Computed values

[r2SCAN] calcium tin oxide (Ca₂SnO₄) in Cmce: me* = 0.44 m₀
[r2SCAN] Nb5AlP2 in I4/mcm: ρλ along the worst axis = 16.6 ×10⁻¹⁶ Ω m²
[r2SCAN] Y-Co-Ni compound Y₃CoNi in C2/m: shear modulus of elasticity = 22.7 GPa, E = 60.0 GPa, ν = 0.32, D_calc = 5.58 g cm⁻³, bulk modulus B = 55.8 GPa, A^U = 0.62
[HSE06] Ag₂In₂Te₃Se in C2: theoretical energy gap = 0.9 eV